First-principles data

Within GGA-PBEsol, SnZnZr4C2 in P-6m2 is found to have an electronic density of states near the Fermi level (within about 0.2 eV) of 0.566 states/eV per atom, a G_VRH of 63.32 GPa, an E_Hill of 163.0 GPa, an elastic stiffness c11 of 245.5 GPa, an elastic stiffness c12 of 88.28 GPa and an elastic stiffness c13 of 69.03 GPa.
Within HSE12s, PtF3 in R-3c (remark: doubtful: it relaxed to a cell whose proportions differ from the given one's by over 8%) is found to have a calculated bandgap energy of 0.00 eV.
Zn4PbS2Se3 in R3m was studied in HSE, where its ΔEf equals -0.76 eV/atom.
Hf4PtCo in P4/mmm was studied in HSE, where its transverse elastic wave velocity in the polycrystal equals 2.252 km/s and its Debye characteristic temperature from elastic data equals 279.7 K.
Pt3ZrS8 in P-3m1 was studied in LDA (remark: doubtful: it relaxed to a cell whose proportions differ from the given one's by over 8%), where its calculated bandgap energy equals 0.00 eV.
Within HSE, WTi2 in P-3m1 (remark: doubtful: it includes the strain energy of another functional's geometry) is found to have a ΔEf of 0.06 eV/atom.
Nb2Se5 in C2/m was studied in MACE-MPA-0 (machine-learned potential) (remark: doubtful: it relaxed to a cell whose proportions differ from the given one's by over 8%; without LO-TO splitting), where its highest phonon wavenumber at q = 0 (without LO–TO splitting) equals 249 1/cm.
AlFeH6 in R-3 was studied in r²SCAN, where its net magnetization equals 0.12 μB per atom.